[PBE+D3] Cs2LiBiBr6 [Fm-3m], -1% uniaxial strain along [111] (remark: doubtful): hole effective mass (harmonic mean over directions) = 1.160 mₑ